When the gas-phase dissociative electron attachment e⁻ + Pt(MeCp)Me2 → Pt(MeCp)Me⁻ (rearranged) + CH3 is calculated with ωB97M-V//ωB97X-D3(BJ) (remark: not checked against measurements), the thermodynamic energy threshold E_thr at 0 K is 1.09 eV.
When an O atom (in a molecule with no bond to the surface; bonded to C; accepting 2 H bonds from O) of intact adsorbed acetylacetone (enol) on hydroxylated (0001) surface of α-Al2O3 with a bridging OH density of 15.3 nm⁻² (0.73 nm⁻² coverage) is calculated with r²SCAN ΔSCF on r²SCAN+rVV10 geometries (remark: not checked against measurements), the initial-state part of the O 1s shift (relative to O bonded to C in gaseous Hacac) is 0.15 eV.